Computed values

We ran DFT (PBE) on SnSiO4 (Cc) and found that its crystal density is 2.911 g/cc, its average nearest-neighbor distance is 1.742 angstrom, its cell length a is 11.14 angstrom, its ∠(a, c) of the conventional cell is 117.8 deg and its mean bond length between the Sn site and its 4 nearest neighbours is 1.967 angstrom.
We ran DFT (PBE) on Ag3Cu3Bi2 (Pmm2) and found that its crystal density is 10.10 g/cc, its average nearest-neighbor distance is 2.740 angstrom, its cell length a is 4.478 angstrom, its lattice parameter b is 5.841 angstrom, its unit cell dimension c is 5.862 angstrom and its mean bond length between the Bi site and its 12 nearest neighbours is 3.120 angstrom.
When VTa3P4 (Pmm2) is calculated with DFT (PBE), the crystal density is 9.697 g/cc, the average nearest-neighbor distance is 2.480 angstrom, the cell length a is 3.285 angstrom, the lattice parameter b is 6.580 angstrom, the unit cell dimension c is 5.685 angstrom and the mean bond length between the Ta site and its 6 nearest neighbours is 2.529 angstrom.
When NaInHf2Se6 (Amm2) (4 GPa) is calculated with DFT (PBEsol), the crystal density is 6.748 g/cc, the average nearest-neighbor distance is 2.602 angstrom and the mean bond length between the Na site and its 5 nearest neighbours is 2.951 angstrom.